First-principles data

* Ba2FeTaO6 in Fm-3m: r2SCAN (remark: not the ground state) lowest optical phonon frequency at Γ (imaginary shown as negative) 125.8 cm^-1
* LaHgPO in P4/nmm: MACE-MPA-0 (machine-learned potential) formation energy per atom -1.70 eV per atom
* HfSeH2 in I4mm: PBEsol on HSE06 bands+SOC directionally averaged electron mobility at room temperature 194.0 cm2/V·s, basal-plane electron mobility at room temperature 171.0 cm2/V·s, μ_e,∥c (300 K) 240.1 cm2/V·s, 300 K hole mobility μ_p, avg. over crystal directions 304.1 cm2/V·s, μ_h in the basal plane at room temperature 184.1 cm2/V·s, hole mobility parallel to c at room temperature 544.0 cm2/V·s
* BeAg2GeS4 in I-4, +1.12% shear strain between [110] and [001]: r2SCAN (remark: without LO-TO splitting) ω_max(Γ) 513 cm^-1
* Al3PSb2 in P3m1: PET-OMAD-S (machine-learned potential) V/N 26.0 Å^3/atom
* Ti3W5 in Pmm2: BLYP DOS near E_F (about ±0.2 eV) 1.121 states/eV per atom
* Pb5SnS6 in C2/m: PBEsol V/N 25.3 Å^3/atom
* In3Ga3P4Sb2 in P3m1, +1.5% shear strain between [11-20] and [1-100]: PBEsol (remark: without LO-TO splitting) ω_max(Γ) 354 cm^-1
* CoGe in Pnma, lattice fixed to that of CoSi: r2SCAN DOS near E_F (about ±0.4 eV) 0.312 states/eV per atom, spin polarisation in the vicinity of the Fermi level -10.63 %, maximum zone-centre phonon frequency ω_max of the modelled cell 377.7 cm^-1, largest on-site spin moment 0.507 μ_B
* MnFe2Co3 in P4/mmm, -1.2% (110) biaxial strain: PBEsol+DMFT calculated band gap E_g 0.00 eV
* CsAgTe in P4/nmm: r2SCAN V/N 36.0 Å^3/atom
* K2TiH6 in P-62m: LDA calculated min. direct gap 3.022 eV
* Sc4S3O3 in C2: PET-OMat-S (machine-learned potential) (remark: without LO-TO splitting) ω_max(Γ) 567 cm^-1
* Re3S5Se in P3m1: r²SCAN+D3(BJ) D_calc 7.966 g/cm^3, mean distance to the closest neighbouring atom 2.395 angstrom, lattice parameter a 3.284 angstrom, c-axis lattice parameter 17.80 angstrom, mean distance between the rhenium site and the 6 closest atoms 2.404 angstrom
* Ta3Zr3CN2 in P3m1: r2SCAN DOS near E_F (about ±0.2 eV) 0.500 states/eV per atom
* CaSn2Br6 in R-3m: rVV10 calculated min. direct gap 1.987 eV